Simulation summary

crystal & system & method & remark & absolute height of the 1st of 4 peaks in the oxygen K-edge absorption spectrum [Mb] & O K-edge XAS peak cross-section (peak 2 of 4) [Mb] & O K-edge XANES peak cross-section (peak 3 of 4) [Mb] & O K-edge absorption cross section at the 4th of 4 peaks [Mb] \\
\hline
reduced-density amorphous InGaZnO4 (ρ = 5.53 g cm⁻³) & O atom (neighbours Zn at 1.91 Å (which has 4 O), Ga at 1.94 Å (5 O), In at 2.06 Å (5 O)), quenched sample no. 1, free of defects, convolved with a 1 eV broadening function, energies calibrated on the observed peak of ZnO & r2SCAN with half a core hole & not checked against measurements; a learned potential made the glass & 0.93 & 1.05 & 0.79 & 0.49 \\